Simulation summary

1. ScVFe2 (P4/mmm): r²SCAN formation enthalpy 0.05 eV atom⁻¹
2. MgRh₃In₂ (P4/mmm), substitutional cadmium impurity at the indium site (CdIn), 1/8 substitution: r²SCAN energy of substitution 0.81 eV
3. HgZn₅S₅Se (P3m1), substitutional tellurium impurity at the sulfur site (TeS) (site 5 of 5), 1/20 substitution: HSE (remark: doubtful: it includes the strain energy of another functional's geometry) energy of substitution 1.03 eV
4. Sr₃Cu₂Ge₃ (Cmcm): r²SCAN density of electronic states g(E) within roughly 0.4 eV on either side of the Fermi level 0.487 states/eV per atom
5. CrPt₃ (P6₃/mmc): MACE-MPA-0 (machine-learned potential) bulk modulus B0 226 GPa
6. Sr2CuOsO6 (I4/m): GGA-PBEsol (remark: doubtful) cell volume per atom 12.1 Å³ per atom
7. Zr₂NbTe₆ (C2/m), atomically thin sheet, 2 layers thick: HSE06+D3(BJ) density of electronic states g(E) within roughly 0.2 eV on either side of the Fermi level 0.378 states/eV per atom
8. GaB₃N₄ (P4̄3m): r²SCAN calculated bandgap energy 4.21 eV